Calculated properties

crystal	space group	system	theory	remark	result
dehydrated amorphous SiO<sub>2</sub> surface exposing strained silicon atoms and bearing 1.4 free OH groups per square nanometer	-	O atom (in CHO2; bonded to C, and to Si of the surface) of reacted HCOOH (split into CHO2 (on Si) and H (on O)), adsorption density 0.69 nm⁻²	r2SCAN on r2SCAN+rVV10 geometries	one small patch, and a learned potential made the glass; the surface is metastable, as it has a lower form; other products may be lower	Bader charge on O in the ground state -1.38 e; Bader charge of O with the core hole (hole charge included) -0.77 e; Bader electron gain ΔN of the adsorbate in response to core ionization (overestimates the transferred charge) 0.14
hydroxylated monoclinic ZrO<sub>2</sub>(-111) surface (4.5 bridging OH/nm²)	-	O atom (in C2H3O2; bonded to C; accepting 2 H bonds from O) of reacted acetic acid (split into C2H3O2 (on Zr) and H (on O)), adsorption density 0.75 nm⁻²	r2SCAN on r2SCAN+rVV10 geometries	other products may be lower	Bader charge on O in the ground state -1.24 e; Bader charge of O with the core hole (hole charge included) -0.71 e; Bader electron gain ΔN of the adsorbate in response to core ionization (overestimates the transferred charge) 0.20
α-alumina	-	H–N complex (H<sub>i</sub>–N<sub>O</sub>), defect charge of 0	DFT (r2SCAN)	-	mean Bader charge on 2 O atoms at 2.6 Å from the defect centre -1.67 e; mean Bader charge on 2 O atoms at 2.9 Å from the defect centre -1.68 e; mean Bader charge on 2 Al atoms at 2.9 Å from the defect centre 2.51 e; Bader charge of one O atom 3.8 Å from the defect center -1.67 e
bare C54-TiSi2(001)	-	O atom (bonded to Si and Ti of the surface) of reacted N2O (split into N2 (on Ti) and O (on Si and Ti)), coverage 0.64 per nm²	r2SCAN on r2SCAN+rVV10 geometries	the thin slab distorts; the surface is metastable, as it has a lower form; other products may be lower	Bader charge on O in the ground state -1.43 e; Bader charge of O with the core hole (hole charge included) -0.91 e; Bader electron gain ΔN of the adsorbate in response to core ionization (overestimates the transferred charge) 0.51
bare tetragonal SrTiO3(001), TiO2-ended	-	surface O atom (bonded to 2 Ti and 4 Sr; 1.9 Å below the surface's top heavy atom; one of 8 alike)	r2SCAN on r2SCAN+rVV10 geometries	the real surface's full reconstruction is left out	Bader charge on O in the ground state -1.27 e; Bader charge of O with the core hole (hole charge included) -0.80 e
Ru(0001)-(2×2) with 0.25 ML of O in hcp sites	-	surface O atom (bonded to 3 Ru, and to Mo of the adsorbate; level with the adsorbate-free surface's top heavy atom) beside intact adsorbed MoOCl4, adsorption density 0.99 nm⁻²	r2SCAN on r2SCAN+rVV10 geometries	at best metastable, as a reacted form is lower	Bader charge on O in the ground state -0.97 e; Bader charge of O with the core hole (hole charge included) -0.70 e
rutile SnO2	P42/mnm	Ga on Sn's site next to interstitial H, charge 0	DFT (r2SCAN)	-	Bader charge of one O atom 1.3 Å from the defect center -1.30 e; mean Bader charge on 2 O atoms at 1.9 Å from the defect centre -1.29 e; mean Bader charge on 2 O atoms at 2.5 Å from the defect centre -1.29 e; Bader charge of one O atom 2.8 Å from the defect center -1.30 e; Bader charge of one O atom 2.9 Å from the defect center -1.29 e; mean Bader charge on 2 Sn atoms at 3.1 Å from the defect centre 2.57 e
bare Si(100) slab with p(2×2) dimer buckling	-	O atom (bonded to C; one of 4 alike) of intact adsorbed Cr(CO)6, adsorption density 0.85 nm⁻²	r2SCAN on r2SCAN+rVV10 geometries	less sure, as electrons probably drifted into a level that the hole pulls down	Bader charge of O with the core hole (hole charge included) -0.68 e; Bader electron gain ΔN of the adsorbate in response to core ionization (overestimates the transferred charge) 0.23
HfO<sub>2</sub>(-111) (monoclinic, hydroxylated, 2.3 terminal OH nm⁻² + 2.3 bridging OH nm⁻²)	-	O atom (bonded to C, and to Hf of the surface; accepting an H bond from O) of intact adsorbed acetylacetone (enol), adsorption density 0.76 nm⁻²	r2SCAN on r2SCAN+rVV10 geometries	at best metastable, as a reacted form is lower; a bond of the surface opens	Bader charge on O in the ground state -1.27 e; Bader charge of O with the core hole (hole charge included) -0.75 e; Bader electron gain ΔN of the adsorbate in response to core ionization (overestimates the transferred charge) 0.25
IGZO (InGaZnO<sub>4</sub>)	#10	O–Ga complex (O<sub>i</sub>–Ga<sub>Zn</sub>), row-ordered Ga/Zn, charge state -1, at the O site coordinated by 2 Ga (1.89–1.90 Å) and 2 Zn (1.99–2.34 Å)	DFT (r2SCAN)	-	Bader charge of one O atom 3.7 Å from the defect center -1.30 e; Bader charge of one O atom 5.7 Å from the defect center -1.32 e
HZO (HfZrO<sub>4</sub>)	#7	H–Al complex (H<sub>i</sub>–Al<sub>Hf</sub>), polar orthorhombic phase, Hf and Zr in alternate (001) planes, charge 0, atom: O with 1 Hf at 2.04 Å and 2 Zr at 2.05 to 2.16 Å, 1.8 Å from the defect	DFT (r2SCAN)	-	ground-state Bader charge of O -1.30 e; change in O Bader charge relative to the perfect crystal 0.04 e
wurtzite ZnO	P63mc	Mg on Zn's site next to Mg on Zn's site, charge 0	DFT (r2SCAN)	-	Bader charge of one O atom 1.1 Å from the defect center -1.44 e; Bader charge of one O atom 2.1 Å from the defect center -1.36 e; mean Bader charge on 2 O atoms at 2.6 Å from the defect centre -1.36 e; mean Bader charge on 4 Zn atoms at 2.8 Å from the defect centre 1.27 e; mean Bader charge on 2 O atoms at 3.1 Å from the defect centre -1.36 e; Bader charge of one O atom 3.4 Å from the defect center -1.36 e
β-gallium oxide	-	interstitial N, charge +3, atom: O with 1 N at 1.39 Å and 1 Ga at 1.96 Å, 1.4 Å from the defect	DFT (r2SCAN)	metastable, as the same atoms form a lower defect	ground-state Bader charge of O -0.83 e; change in O Bader charge relative to the perfect crystal 0.47 e
indium nitride (InN)	#186	O substituting for N at an IDB*-type inversion domain boundary on (10-10), defect charge of +1	DFT (r2SCAN)	-	QTAIM charge of O in the site adjacent to the fault plane -1.32 e; nearest-neighbour distance of O at the site closest to the fault plane 2.203 Å; Q<sub>Bader</sub>(O), far from the fault -1.31 e; nearest-neighbor distance of O far from the fault 2.231 Å
bare Mo(110)	-	O atom (bonded to N, and to 2 Mo of the surface) of intact adsorbed NO, coverage 0.89 per nm²	r2SCAN on r2SCAN+rVV10 geometries	-	Bader charge on O in the ground state -0.72 e; Bader charge of O with the core hole (hole charge included) -0.52 e; Bader electron gain ΔN of the adsorbate in response to core ionization (overestimates the transferred charge) 0.78
c-indium oxide	-	vacancy–W complex (V<sub>In</sub>–W<sub>In</sub>), q = 0, In sites with In–O = 2.18 Å (×6) and In–O = 2.13–2.23 Å (×6), respectively	DFT (r2SCAN)	-	Bader charge of one O atom 1.4 Å from the defect center -1.08 e; Bader charge of one O atom 1.5 Å from the defect center -1.17 e; Bader charge of one O atom 2.7 Å from the defect center -1.27 e; mean Bader charge on 2 O atoms at 2.8 Å from the defect centre -1.21 e; Bader charge of one In atom 2.9 Å from the defect center 1.92 e; Bader charge of one In atom 3.0 Å from the defect center 1.93 e
4H-SiC(0001), with one OH on each top Si atom	-	surface O atom (bonded to H and Si, and to B of the adsorbate; donating an H bond to O; level with the adsorbate-free surface's top heavy atom) beside intact adsorbed BF3, coverage 1.02 per nm²	r2SCAN on r2SCAN+rVV10 geometries	an idealized termination	Bader charge on O in the ground state -1.54 e; Bader charge of O with the core hole (hole charge included) -0.93 e
clean NiAl(110)	-	O atom (in CO; bonded to C) of reacted COS (split into CO (on Ni) and S (on Al and Ni)), adsorption density 1.08 nm⁻²	r2SCAN on r2SCAN+rVV10 geometries	other products may be lower	Bader charge on O in the ground state -1.14 e; Bader charge of O with the core hole (hole charge included) -0.72 e; Bader electron gain ΔN of the adsorbate in response to core ionization (overestimates the transferred charge) 0.99
W(110) (clean surface)	-	O atom (bonded to C, and to 2 W of the surface) of intact adsorbed CO2, adsorption density 0.88 nm⁻²	r2SCAN on r2SCAN+rVV10 geometries	at best metastable, as a reacted form is lower	Bader charge on O in the ground state -1.15 e; Bader charge of O with the core hole (hole charge included) -0.75 e; Bader electron gain ΔN of the adsorbate in response to core ionization (overestimates the transferred charge) 0.72
gaseous 2,2,6,6-tetramethyl-3,5-heptanedione (enol) (Hthd)	-	O atom (bonded to C; accepting an H bond from O), molecule in isolation	r2SCAN on r2SCAN+rVV10 geometries	-	Bader charge on O in the ground state -1.18 e; Bader charge of O with the core hole (hole charge included) -0.70 e
TiN(001)/monoclinic HfO<sub>2</sub>(010)/TiN(001) capacitor	-	O atom (bonded to 4 Hf at 2.18 to 2.65 Å; 2.1 Å from the defect's centre; 3.8 Å into the monoclinic HfO2(010) from the electrode's outer plane) at interstitial H (1.7 Å into the monoclinic HfO2(010) from the electrode's outer plane) in a stack	DFT (r2SCAN)	one small model of the interface; the stack has a lower, rebuilt form; includes a wider rearrangement of the stack; atoms move off their sites	Bader charge on O in the ground state -1.37 e; number of electrons gained by the core-ionized atom in bands within ~1 eV of E<sub>F</sub> 0.00
hafnon (hafnium silicate)	-	Sn substituting for Hf, defect charge of -2	DFT (r2SCAN)	-	mean Bader charge on 4 O atoms at 2.3 Å from the defect centre -1.49 e; mean Bader charge on 4 O atoms at 2.5 Å from the defect centre -1.50 e; mean Bader charge on 2 Si atoms at 3.0 Å from the defect centre 3.19 e; mean Bader charge on 4 Hf atoms at 3.6 Å from the defect centre 2.72 e; Bader charge of one Si atom 3.7 Å from the defect center 3.18 e
clean NiSi(010) slab (Miller indices referred to the Pnma cell with b shortest)	-	O atom (bonded to Si and 2 Ni of the surface) of reacted O3 (split into O (on Si) and 2 × O (on Ni and Si)), adsorption density 0.89 nm⁻²	r2SCAN on r2SCAN+rVV10 geometries	the thin slab distorts; the surface is metastable, as it has a lower form; other products may be lower	Bader charge on O in the ground state -1.37 e; Bader charge of O with the core hole (hole charge included) -0.88 e; Bader electron gain ΔN of the adsorbate in response to core ionization (overestimates the transferred charge) 0.53